Computed values

aqueous conversion of [MnCl2(H2O)4] (octahedral, sextet) to [MnCl2(H2O)3] (trigonal bipyramidal, sextet), balanced with H2O(l)
functional: LC-ωPBE-D3(BJ)/SMD//B3LYP-D4 with no outer waters
remark: not checked against measurements
standard ΔG at 25 °C: -4.3 kJ mol⁻¹

the aqueous conversion of [ReO3Cl(H2O)2] (distorted octahedral, singlet) to [ReO3Cl(H2O)] (trigonal bipyramidal, singlet), balanced by liquid water
functional: r²SCAN-D4/SMD//B3LYP-D4 with no outer waters
remark: not checked against measurements
standard ΔG at 25 °C: 6.7 kJ mol⁻¹

aqueous conversion of [WO2(C2H3O2)(OH)2(H2O)]⁻ (distorted octahedral, singlet, ligand bound by 1 carboxyl O) to [WO2(C2H3O2)(OH)2]⁻ (trigonal bipyramidal, singlet, ligand bound by 1 carboxyl O), balanced by liquid water; ligand, in any protonation state: acetate
functional: r²SCAN-D4/SMD//B3LYP-D4 with no outer waters
remark: not checked against measurements
standard ΔG at 25 °C: 0.7 kJ mol⁻¹

aqueous conversion of [Co(C3H6NO2)(H2O)4]⁺ (octahedral, quartet, ligand bound by 1 amine N and 1 carboxyl O) to [Co(C3H6NO2)(H2O)3]⁺ (trigonal bipyramidal, quartet, ligand bound by 1 amine N and 1 carboxyl O), balanced by liquid water; ligand, in any protonation state: β-alaninate
functional: r²SCAN-D4/SMD//B3LYP-D4 with no outer waters
remark: not checked against measurements
standard ΔG at 25 °C: 16.5 kJ mol⁻¹

aqueous conversion of [CuI(H2O)4]⁺ (square pyramidal, doublet) to [CuI(H2O)3]⁺ (square planar, doublet), balanced with H2O(l)
functional: r²SCAN-D4/SMD//B3LYP-D4 with no outer waters
remark: not checked against measurements
standard ΔG at 25 °C: 17.1 kJ mol⁻¹

the aqueous conversion of [FeCl(OH)(H2O)4]⁺ (octahedral, sextet) to [FeCl(OH)(H2O)3]⁺ (trigonal bipyramidal, sextet), balanced by liquid water
functional: r²SCAN-D4/SMD//B3LYP-D4 with no outer waters
remark: not checked against measurements
standard ΔG at 25 °C: 11.8 kJ mol⁻¹

aqueous conversion of [LaCl(OH)(H2O)7]⁺ (capped square antiprismatic, singlet) to [LaCl(OH)(H2O)5]⁺ (pentagonal bipyramidal, singlet), balanced with H2O(l)
functional: PBE0-D3(BJ)/SMD//B3LYP-D4 with no outer waters
remark: not checked against measurements
standard ΔG at 25 °C: -14.4 kJ mol⁻¹

the aqueous conversion of [Cu(SO3)(H2O)3] (square pyramidal, doublet, ligand bound by 2 O) to [Cu(SO3)(H2O)2] (square planar, doublet, ligand bound by 2 O), balanced by liquid water; ligand, in any protonation state: sulfite
functional: ωB97M-V/SMD//B3LYP-D4 with no outer waters
remark: not checked against measurements
standard ΔG at 25 °C: 6.3 kJ mol⁻¹

aqueous conversion of [Cu(C2H6O2)(H2O)5]²⁺ (octahedral, doublet, ligand bound by 1 alcohol OH, protonated at alcohol O and coordinated alcohol O) to [Cu(C2H6O2)(H2O)4]²⁺ (square pyramidal, doublet, ligand bound by 1 alcohol OH, protonated at alcohol O and coordinated alcohol O), balanced by liquid water; ligand, in any protonation state: ethylene glycol
functional: PBE0-D3(BJ)/SMD//B3LYP-D4 with no outer waters
remark: not checked against measurements
standard ΔG at 25 °C: 10.2 kJ mol⁻¹

aqueous conversion of [In(CN)(H2O)6]²⁺ (pentagonal bipyramidal, singlet, ligand bound by 1 C) to [In(CN)(H2O)5]²⁺ (octahedral, singlet, ligand bound by 1 C), balanced by liquid water; ligand, in any protonation state: cyanide
functional: PBE0-D3(BJ)/SMD//B3LYP-D4 with no outer waters
remark: not checked against measurements
standard ΔG at 25 °C: -22.1 kJ mol⁻¹

aqueous conversion of [In(NH3)2(H2O)4]³⁺ (octahedral, singlet) to [In(NH3)2(H2O)5]³⁺ (pentagonal bipyramidal, singlet), balanced with H2O(l)
functional: r²SCAN-D4/SMD//B3LYP-D4 with no outer waters
remark: not checked against measurements
standard ΔG at 25 °C: 7.7 kJ mol⁻¹

aqueous conversion of [Co(CN)(H2O)5]⁺ (octahedral, quartet, ligand bound by 1 C) to [Co(CN)(H2O)4]⁺ (trigonal bipyramidal, quartet, ligand bound by 1 C), balanced by liquid water; ligand, in any protonation state: cyanide
functional: PBE0-D3(BJ)/SMD//B3LYP-D4 with no outer waters
remark: not checked against measurements
standard ΔG at 25 °C: 11.6 kJ mol⁻¹

the aqueous conversion of [Ce(C2H3O2)2(H2O)6]⁺ (capped square antiprismatic, doublet, ligand bound by 3 carboxyl O) to [Ce(C2H3O2)2(H2O)6]⁺ (bicapped square antiprismatic, doublet, ligand bound by 4 carboxyl O), ligand, in any protonation state: acetate
functional: LC-ωPBE-D3(BJ)/SMD//B3LYP-D4 with no outer waters
remark: not checked against measurements
standard ΔG at 25 °C: 11.1 kJ mol⁻¹

aqueous conversion of [Zn(C2H3O2)(OH)(H2O)3] (trigonal bipyramidal, singlet, ligand bound by 1 carboxyl O) to [Zn(C2H3O2)(OH)(H2O)2] (tetrahedral, singlet, ligand bound by 1 carboxyl O), balanced by liquid water; ligand, in any protonation state: acetate
functional: PBE0-D3(BJ)/SMD//B3LYP-D4 with no outer waters
remark: not checked against measurements
standard ΔG at 25 °C: -11.4 kJ mol⁻¹

aqueous conversion of [LaF3(H2O)5] (distorted dodecahedral, singlet) to [LaF3(H2O)2] (square pyramidal, singlet), balanced with H2O(l)
functional: LC-ωPBE-D3(BJ)/SMD//B3LYP-D4 with no outer waters
remark: not checked against measurements
standard ΔG at 25 °C: -29.9 kJ mol⁻¹

aqueous conversion of [In(C6H4O2)(OH)(H2O)3] (octahedral, singlet, ligand bound by 2 phenolic O) to [In(C6H4O2)(OH)(H2O)4] (pentagonal bipyramidal, singlet, ligand bound by 2 phenolic O), balanced by liquid water; ligand, in any protonation state: catecholate
functional: LC-ωPBE-D3(BJ)/SMD//B3LYP-D4 with no outer waters
remark: not checked against measurements
standard ΔG at 25 °C: 28.8 kJ mol⁻¹